First-principles data

With HSE, we obtain for Ga₂Se₂S (space group Imm2, #44) a calculated bandgap energy of 2.25 eV.
Calculations on LuAl₃C₃ (space group P6₃/mmc, #194) with r2SCAN with the gap of HSE06, with independent particles yield a film k at 248 nm of 1.33 and a film n at 248 nm of 2.87.